According to GGA-PBEsol, MnP-type tungsten phosphide (space group Pnma) (biaxial ε∥ = -1%, (010) plane) has a density of states within about 0.2 eV of the Fermi energy of 0.383 states/eV per atom, a strain energy of 4.583 meV per atom and a half-trace of the in-plane stress tensor (compression negative) of -5.233 GPa.

At the MS-PBEl level, ZnZr3 (space group Pmmn) shows a density of states within about 0.2 eV of the Fermi energy of 0.966 states/eV per atom.

At the r²SCAN-L level, Na2AuF (space group R-3m) shows a density of states within about 0.2 eV of the Fermi energy of 0.187 states/eV per atom and a Fermi-surface average of vF of 8.897 10⁵ m/s.

At the GGA-PBEsol level, YScAl4 (space group F-43m) shows a density of states within about 0.2 eV of the Fermi energy of 0.640 states/eV per atom, a modulus of rigidity (Hill average) of 66.83 GPa, an isotropic Young's modulus in the Voigt–Reuss–Hill (VRH) scheme of 160.0 GPa, a C11 of 184.6 GPa, a C12 of 39.60 GPa and a C44 of 63.28 GPa.

At the r²SCAN level, LaYAuPd (space group F-43m) shows a density of states within about 0.2 eV of the Fermi energy of 0.712 states/eV per atom, a Fermi-surface average of vF of 4.968 10⁵ m/s, a Drude plasma energy ħω_p averaged over directions of 5.178 eV and a (ρλ)_avg over directions of 10.47 10⁻¹⁶ Ω m².

At the r²SCAN level, Sn2Se3 (space group R-3m) shows a density of states within about 0.2 eV of the Fermi energy of 0.353 states/eV per atom.

According to GGA-PBEsol, CaZnAsN (space group P4/nmm) has a density of states within about 0.2 eV of the Fermi energy of 0.232 states/eV per atom.

At the GGA-PBEsol level, iridium monoboride (IrB) (space group Pnma) shows a density of states within about 0.2 eV of the Fermi energy of 0.115 states/eV per atom.

At the GGA-PBEsol level, LaNiAgGa (space group R3m) (on the lattice of LaNiCuGa) shows a density of states within about 0.2 eV of the Fermi energy of 0.692 states/eV per atom and a Fermi-surface average of vF of 3.867 10⁵ m/s.

According to mBEEF, LaYZn2In2 (space group P-3m1) has a density of states within about 0.2 eV of the Fermi energy of 0.557 states/eV per atom.

At the GGA-PBEsol level, scandium monosilicide (ScSi) (space group Pnma) (in the TiSi lattice) shows a density of states within about 0.2 eV of the Fermi energy of 0.542 states/eV per atom.

According to HSE12s, RuCoGaGe (space group F-43m) has a density of states within about 0.2 eV of the Fermi energy of 0.176 states/eV per atom and a Fermi-surface average of vF of 2.798 10⁵ m/s.

According to PBEsol+SOC, V4IrAu (space group P4/mmm) has a density of states within about 0.2 eV of the Fermi energy of 1.525 states/eV per atom.

At the GGA-PBEsol level, Ti3TaN (space group Pm-3m) (on the lattice of Hf3TaN) shows a density of states within about 0.2 eV of the Fermi energy of 0.702 states/eV per atom.

According to BLYP, W4CuAl3 (space group P3m1) has a density of states within about 0.2 eV of the Fermi energy of 0.619 states/eV per atom.

According to TPSS, RhPt5 (space group Cmmm) (biaxial ε∥ = +3%, (010) plane) has a density of states within about 0.2 eV of the Fermi energy of 1.880 states/eV per atom.